Simulation summary

[ωB97X-D3(BJ)] gaseous GeMe2(OMe)2⁺, doublet, cation of: dimethoxydimethylgermane: O–Ge–O angle = 100 degrees